First-principles data

Q: What does LDA give for Ge$_2$Pt$_3$Zn$_3$ [No. 6]?
A: The calculated band gap is 0.00 eV.

Task: estimate the HSE result for a 2D slab of AlAs$_2$B.
Answer: calculated band gap 2.20 eV

Task: estimate the PET-OMat-S (machine-learned potential) result for WVN2 [P3m1].
Answer: volume 11.4 Å³ per atom

Q: What does PET-MAD-S 1.6 (machine-learned potential) give for HfO$_5$W [No. 31]?
A: The volume is 14.2 Å³ per atom.

Q: What does MACE-MPA-0 (machine-learned potential) give for Mg$_2$SeTe$_3$Zn$_2$ [No. 42] (under uniaxial strain of -1% in the [100] direction)?
A: The energy relative to the unstrained cell is 0.440 meV/atom and the uniaxial stress, positive in tension is -0.467 GPa.

Task: estimate the LDA result for Cd$_3$PbSe$_4$ [No. 8] (ε$_{biax}$ = -2.4% in the (100) plane).
Answer: calculated band gap 1.14 eV

Q: What does PBE0@PBE give for a sheet of Sn2PtS3Se3 (remark: doubtful)?
A: The electron affinity is 4.17 eV.

Task: estimate the GGA-PBE result for Al$_2$AsP [No. 160] (ε$_{biax}$ = +1.2% in the (0001) plane).
Answer: strain normal to the (0001) plane -0.584 %